At the r²SCAN+rVV10 level, a substitutional tellurium impurity at the selenium site (site 6 of 6) in trigonal TiMo2Se6 (P3m1) (1 in every 24 substituted) shows a substitutional energy of 0.69 eV.
At the r2SCAN meta-GGA level, monoclinic WTaAs3 (C2/m) shows an atomic volume of 18.3 Å³/atom.
According to HSE06 hybrid DFT, a substitutional boron impurity at the silicon site in wadsleyite (magnesium orthosilicate) (Imma) (1 in every 4 substituted) has a substitutional energy of 4.81 eV.
At the DFT-LDA level, tetragonal vanadium dioxide (110) (I4/m) (t_film = 14.1 Å) shows a net magnetic moment μ of 0.33 μB per atom.